* elementary step chain-C6* → CCCCC* + C* on Mo₃Si(110) (Si termination), chain-C6: a chain of bare carbon atoms: r2SCAN+rVV10//rev-vdW-DF2 (remark: not checked against measurements) reaction energy with each species adsorbed separately 0.50 eV
* gas-phase dissociation AlMe2(dmp)⁺ → AlMe(dmp) + CH3⁺, dmp: 3-dimethylaminopropyl: ωB97M-V//ωB97X-D3(BJ) (remark: not checked against measurements) E_diss at 0 K 6.09 eV
* δ-zirconium dihydride, structure optimized with r2SCAN: r2SCAN + Boltzmann transport with a constant relaxation time (remark: this method missed its lab check on Hall coefficients for a constant mean free path; the lattice has imaginary phonons at 295 K in one or more functionals) normal Hall coefficient at 295 K (low field, negative for n-type conduction) -1.30 ×10⁻¹⁰ m³/C
* bilayer α-In₂Se₃ with oppositely polarized layers (tetrahedral sides outward) sliding from AbBcA BaCcB into AbBcA CbAaC registry, at 4 GPa vertical pressure, sites listed from the bottom up, capitals for anions: rev-vdW-DF2 (remark: not checked against measurements; a layer's own planes slip at some shifts, so it may keep its form only by symmetry) lattice constant (fixed at the monolayer value) 4.057 Å, change in the electrostatic potential jump, upper minus lower vacuum -126.6 mV, switchable 2D polarization (half the absolute change in out-of-plane dipole moment per unit area) 0.560 pC/m
* Ge (space group Fd-3m), cleavage through a sheet of interstitial H in the (111) plane, 3.58 H per nm² or 1 per 2 primitive cells of the plane, neutral cell, cut between atomic planes 2.46 Å apart: DFT (r2SCAN) max. atomic magnetic moment (rigid cleavage, fully separated) 0.26 μB
* reaction ring-C6* → chain-C6* on Al/Rh-terminated RhAl(110), chain-C6: a chain of bare carbon atoms, ring-C6: a ring of bare carbon atoms: RPBE//rev-vdW-DF2 (remark: not checked against measurements) reaction energy with each species adsorbed separately -1.63 eV
* bare (001)-oriented C54 TiSi₂ compared to amorphous HfO₂ having 6.7 OH sites per square nanometer, initial uptake of MoO2Cl2 after the inhibitor (dimethylamino)trimethylsilane (100 Pa; a layer with a one-molecule gap in each cell wherever it stays), precursor supplied at 10 Pa: transition-state theory on optB88-vdW//r2SCAN+rVV10 (no better than guessing on published processes) (remark: r2SCAN+rVV10 missed its lab check on sticking probabilities; first steps on ideal surfaces, not a film's selectivity; one patch of a glass that a learned potential made; the slab has a lower form; this approach missed its lab check on selectivity) log₁₀ of the uptake-rate ratio of TiSi₂(001) to HfO₂ at 250 °C 0.0
* isolated neutral S–Sc atom pair, lowest-lying state found, rV(r)/(Z_1Z_2) in atomic units: scalar-relativistic r2SCAN (remark: not checked against measurements) interatomic screening function at 0.15 Å separation 0.359, interatomic screening function at 0.2 Å separation 0.275, interatomic screening function at 0.25 Å separation 0.219, interatomic screening function at 0.3 Å separation 0.179, interatomic screening function at 0.35 Å separation 0.143, interatomic screening function at 0.4 Å separation 0.115
* CH₃Cl* dissociation to CH₃* + Cl* at the (0001) surface of cobalt: harmonic transition-state theory on RPBE//rev-vdW-DF2 (remark: the reactant is unbound in this method, so this means little) 200 °C forward rate constant, log10(k/s⁻¹) 8.6, 300 °C forward rate constant, log10(k/s⁻¹) 9.5, 400 °C forward rate constant, log10(k/s⁻¹) 10.2
* clean m-HfO₂(1̄11), C atom (bonded to 2 H, O and C) of intact adsorbed EtOH, θ = 0.76 nm⁻²: r2SCAN ΔSCF on r2SCAN+rVV10 geometries (remark: not checked against measurements) core-level C 1s binding-energy shift (relative to C bonded to 2 H, O and C in gaseous EtOH) -0.45 eV, initial-state part of the C 1s shift (relative to C bonded to 2 H, O and C in gaseous EtOH) 0.95 eV, final-state (screening) part of the C 1s shift (relative to C bonded to 2 H, O and C in gaseous EtOH) -1.40 eV
* Al2SiO5 on GaN(0001), Ga atom (bonded to 1 O at 1.90 Å and 3 N at 1.92 to 1.95 Å; 0.9 Å into the GaN from the interface at the Ga face (0001) of GaN) in a stack: HSE06 ΔSCF (remark: atoms' shifts narrowly missed their lab check; one small model of the interface) gallium 2p binding energy minus its average over the interior of the GaN 0.24 eV
* LaPdSn2 (space group Cmcm), r2SCAN structure, axes a < c < b: PBEsol + Boltzmann transport with a constant relaxation time (remark: the same calculation in r2SCAN missed its lab check on Hall coefficients for a constant mean free path; a component's sign depends on the scattering that is assumed; so anisotropic that a polycrystal's value can lie far from the mean) ordinary R_H at 295 K (H ∥ a, low-field limit, negative if electron-like) 7.61 ×10⁻¹⁰ m³/C, ordinary R_H at 295 K (H ∥ b, low-field limit, negative if electron-like) 1.30 ×10⁻¹⁰ m³/C, low-field ordinary R_H (295 K, H ∥ c) 1.92 ×10⁻¹⁰ m³/C, orientation-averaged normal Hall coefficient at 295 K (low field, negative for n-type conduction) 3.61 ×10⁻¹⁰ m³/C